DFT (PBEsol) run on LaYCu2Ga2 intermetallic (P-3m1, trigonal) (remark: without LO-TO splitting) finished: highest Γ-point phonon frequency = 204 cm⁻¹
r2SCAN meta-GGA run on Ti4NiCu intermetallic (P4/mmm, tetragonal) finished: minimum optical phonon frequency ω_min at the Γ point (imaginary modes negative) = 113.6 cm⁻¹